compound  symmetry  case  theory  computed smallest direct gap [eV]
K₂TiCl₂I₄  C2/m, monoclinic  in the K₂HfCl₂I₄ lattice  evGW@r2SCAN  3.980